Formula & System & Method & Remark & E$_{barrier}$ (polarization switching) [meV per 4-atom cell] \\
\hline
SnS-type monolayer of SnGeSe$_{2}$ (Ge and Se above, Sn and Se below) & uniform switching path, fixed lattice constants & PBEsol & not checked against measurements & 33.97 \\
monolayer of SiS isostructural with SnS & uniform switching path, fixed lattice constants & LDA & not checked against measurements; the gap closes away from the polar form, so it's sensitive to the k-mesh & 600.68 \\